According to PBEsol on HSE06 geometries, C on Si's site next to interstitial N in diamond cubic Si [Fd-3m] (charge 0, spin 1/2, about C1 symmetry, nucleus: Si with 1 N at 1.73 Å, 1 C at 1.91 Å and 1 Si at 2.37 Å, with the most spin) (remark: the isotropic part lacks core polarization) has a ²⁹Si isotropic hyperfine coupling constant of -164 MHz and an axial component b of the ²⁹Si hyperfine tensor (A∥ = a + 2b) of -35.7 MHz.